First-principles data

1. SrCu<sub>2</sub>Al [R-3m]: r2SCAN, from the optical spectrum intraband plasma frequency 5.82 eV